DFT results

| crystal | symmetry | system | theory | mean atomic volume [A^3/atom] |
|---|---|---|---|---|
| tetragonal Fe1 Hf3 Ir2 | P4/mmm, no. 123 | +2.4% isotropic strain within the (001) plane | PET-OMat-S (machine-learned potential) | 17.4 |